| compound | space group | system | measured | theory | remark | result |
|---|---|---|---|---|---|---|
| α-quartz germanium(IV) oxide | - | - | - | PBEsol | - | maximum phonon frequency at Γ (simulation cell) 902.8 cm^-1 |
| tripotassium arsenide | #194 | Si incorporated on the As sublattice, 1/6 substitution | - | HSE06 | - | largest single-site spin moment (m_max) 0.177 μ_B |
| divanadium hydride | #141 | neutral N interstitial, H-rich limit, 24-atom supercell | - | PBEsol | doubtful | ΔEf -3.10 eV |
| H4CoO2Cl2 | C2/m | - | ordered moment 3.3 μB (for Co) | r2SCAN | - | largest single-site spin moment (m_max) 2.664 μ_B |